{"compound": "AlBN2", "system": "freestanding sheet", "method": "SevenNet-0 (machine-learned potential)", "remark": "doubtful: the cell and its end members may not have kept one structure", "enthalpy of mixing from the two-dimensional end members BN and AlN of the same structure type [meV per atom]": 265.6}